r²SCAN run on MgHgZn4Te6 in No. 8 finished: energy of formation = -0.6 eV/atom
HISS run on InVSe2 in No. 187 finished: computed band gap = 0.0 eV
r²SCAN+rVV10 run on RbZn4As3 in No. 123, neutral F interstitial defect, 32-atom cell, from the pure elements (remark: doubtful: it includes the strain energy of another functional's geometry) finished: defect formation energy = -2.7 eV
HSE06 run on Cu2SiO3 in No. 36, Al atom occupying a Si lattice site, 1 in 6 (remark: doubtful: it includes the strain energy of another functional's geometry) finished: substitution energy = 0.8 eV
BEEF-vdW run on TaMoAs4 in No. 8, Zr atom occupying a Ta lattice site, 1 in 6 finished: substitution energy = -1.0 eV
HSE06 run on Li2ThTl2S4 in C2/m, neutral Li-on-Th antisite, 36-atom cell, from the pure elements (remark: doubtful: it includes the strain energy of another functional's geometry) finished: defect formation energy = 8.4 eV
HSE06 run on ZrTaW2C4 in No. 11, (010) slab, 6.2 Å film finished: computed band gap = 0.0 eV
HSE06 run on Sc2Au2Zn3 in No. 12, (100) slab, 13.2 Å film finished: work function = 3.7 eV
r²SCAN run on HfTi3C2N2 in No. 47, O atom occupying a N lattice site (next to 2 Hf and 4 Ti), 25% O finished: density of states within about 0.4 eV of the Fermi level = 0.274 states/eV per atom
HSE06 run on BaCuO4 in P-1 finished: energy of formation = -1.1 eV/atom
HSE06 run on chalcopyrite silver aluminium sulfide, Ru atom occupying an Ag lattice site, 1 in 10 finished: lattice constant a = 5.711 Å, lattice constant c = 10.43 Å, mean distance from the doped site to its 4 nearest neighbours = 2.485 Å, change in volume per atom = -0.632 %
PBEsol run on InAu2Sb in No. 6, Zn atom occupying an In lattice site, 1 in 8 finished: density of states within about 0.4 eV of the Fermi level = 0.379 states/eV per atom
r²SCAN run on Co2PtNi3Al6 in No. 10, (100) slab, 18.3 Å film finished: computed band gap = 0.0 eV
r²SCAN run on TiIrSi in Pnma, neutral Si vacancy, 24-atom cell, from the pure elements finished: defect formation energy = 3.2 eV
HSE12s run on ZrRhSn in No. 190, Bi atom occupying a Sn lattice site, 1 in 12 finished: density of states within about 0.4 eV of the Fermi level = 0.280 states/eV per atom
r²SCAN run on ZrIn6 in No. 225, neutral In-site vacancy, 28-atom cell finished: density of states within about 0.4 eV of the Fermi level = 0.478 states/eV per atom
PET-OMat-S (machine-learned potential) run on pyrite platinum pernitride, Mn atom occupying a Pt lattice site, 1 in 16 finished: substitution energy = -1.0 eV
vdW-DF-cx run on Na2ZrSe3 in C2/m, (010) surface, 6.0 Å film finished: computed smallest direct gap = 0.753 eV
HISS run on ordered InP0.75As0.25 in No. 6, Fe atom occupying an In lattice site (site 1 of 8), 1 in 16 (remark: doubtful) finished: computed widest gap near the Fermi level = 0.929 eV
HSE06 run on YZr3C2S2 in No. 156, P atom occupying a C lattice site (next to 6 Zr), 1 in 8 finished: density of states within about 0.4 eV of the Fermi level = 0.252 states/eV per atom
HSE06 run on ScPb2 in No. 11 finished: computed band gap = 0.0 eV
PET-OMat-S (machine-learned potential) run on Nb2MoGe2 in P4/mbm finished: bulk modulus = 181 GPa
r²SCAN run on Ti3Co5 in Pbam, neutral Ti vacancy (10-fold site), 32-atom cell (remark: doubtful) finished: mean outward shift of the defect site's first shell of neighbours = -0.278 Å, largest shift of a host atom = 2.194 Å
PBEsol run on ZrTi6N7 in No. 166 finished: energy of formation = -1.9 eV/atom
HSE06 run on CdHg2STe2 in No. 36, (100) slab, 13.3 Å film finished: mean distance to the nearest neighbour = 2.642 Å, distance between the film's outermost nuclei = 11.50 Å, shortest distance between two atoms = 2.553 Å
PBEsol run on Ca3Lu4O9 in No. 146 finished: computed widest gap near the Fermi level = 3.580 eV, computed gap between filled and empty levels = 3.580 eV
PBEsol run on Co4NiPt4Cu in No. 8 finished: volume = 13 Å³/atom
HSE06 run on AlBN2 in No. 115, (100) slab, 4.2 Å film finished: mean distance to the nearest neighbour = 1.646 Å, distance between the film's outermost nuclei = 2.994 Å, shortest distance between two atoms = 1.532 Å
AM05 run on Ge4C in No. 12, (110) slab, 7.2 Å film finished: density of states within about 0.2 eV of the Fermi level = 0.189 states/eV per atom
PET-OMat-S (machine-learned potential) run on VRh4Pt4 in No. 139 finished: energy of formation = -0.3 eV/atom
HSE06 run on HfMoZr4N6 in No. 6 finished: transverse speed of sound in a polycrystal = 4.281 km/s, elastic Debye temperature = 627.6 K
LDA run on Ti3MoIr2 in No. 65 finished: density of states within about 0.2 eV of the Fermi level = 0.451 states/eV per atom